Calculated properties

Al4 B4 Ba1 O14 Pb1 (P2₁/m) | DFT-r2SCAN | E_f: -2.8 eV atom⁻¹
cubic CsSnCl3 (Pm-3m) | r2SCAN+rVV10 | E_f: -1.7 eV atom⁻¹